* Mg2ScSn3 (Cmmm), (100) surface, 6.7 Å film: HSE06 hybrid DFT (remark: doubtful) density of electronic states g(E) within roughly 0.2 eV on either side of the Fermi level 0.503 states/eV per atom
* intermetallic Co$_{7}$Ga$_{3}$ (C2/m, #12), (010) slab, d$_{slab}$ = 4.0 Å: HSE06 hybrid DFT (remark: doubtful: the cells may be in different spin or electronic states, so their differences needn't come from the stated change) density of electronic states g(E) within roughly 0.2 eV on either side of the Fermi level 0.224 states/eV per atom, DOS spin polarization near E$_{F}$ 19.93 %, maximum site-projected spin moment 2.197 μB
* niobium silicide Nb$_{2}$Si (I4/mcm, #140): r2SCAN+SOC density of electronic states g(E) within roughly 0.2 eV on either side of the Fermi level 0.628 states/eV per atom
* intermetallic La$_{4}$YIn$_{5}$ (P4/mmm, #123), (110) slab, d$_{slab}$ = 10.8 Å: optB88-vdW density of electronic states g(E) within roughly 0.2 eV on either side of the Fermi level 0.847 states/eV per atom